1. Hf$_{2}$Sn$_{2}$Te$_{3}$S$_{5}$ in #1: HSE12s (remark: doubtful: it includes the strain energy of another functional's geometry) ΔE$_{mix}$ vs. C2/m HfSnS$_{4}$ and C2/m HfSnTe$_{4}$ 7.706 meV atom⁻¹